{"formula": "Cu₂LiNaO₂", "sg": "Immm", "xc": "MACE-MPA-0 (machine-learned potential)", "remark": "doubtful: the cell and its end members may not have kept one structure", "mixing enthalpy with respect to I4/mmm LiCuO and I4/mmm NaCuO [meV per atom]": 45.49}
{"formula": "Cu₄LiNa₃O₄", "sg": "Imm2", "xc": "MACE-MPA-0 (machine-learned potential)", "remark": "doubtful: the cell and its end members may not have kept one structure", "mixing enthalpy with respect to I4/mmm LiCuO and I4/mmm NaCuO [meV per atom]": 30.94}